Calculated properties

Task: estimate the DFT (r2SCAN) result for Hg2Cs (Imma, #74).
Answer: B0 12 GPa